Simulation summary

## rhombohedral BaBi$_3$Fe$_3$TiO$_{12}$ [R3, No. 146], (10$\bar{1}$1) facet
r2SCAN+U results
surface energy γ: 1.00 J/m2

## A15-type V$_3$Ge, wavelength: 633, thickness: 10
PBEsol results
CIELAB yellow-blue coordinate b*: 1
metric chroma (C*): 2
solar absorptance of a flat surface: 37 %
light transmittance τ$_v$ of a layer of thickness 10 nm under daylight illumination: 15 %
spectral width of the hyperbolic region: 0.00 eV
reflectance difference between polarizations at 633 nm: 0 points

## monoclinic OsSbTe [P2$_1$/c, No. 14]
AMSET without the carriers' screening of phonons (r2SCAN's bands fitted to HSE06's, with spin-orbit coupling) results
electron mobility at 300 K (AMSET): 22 cm²/(V s)
n-type PF_max at 300 K calculated with AMSET: 5.8 μW/(cm K²)
thermoelectric power from AMSET for 10¹⁹ electrons/cm³ at 300 K: -331 uV/K
peak n-type ZT at 300 K with an assumed lattice thermal conductivity: 0.15
μ$_e$ (AMSET, 300 K, second-best axis): 17 cm²/(V s)
intrinsic electron–polar-phonon scattering rate at 300 K: 42.3 per ps

## monoclinic TaNbO$_4$ [P2$_1$, No. 4], (0 0 1) facet
r²SCAN results
IP: 4.95 eV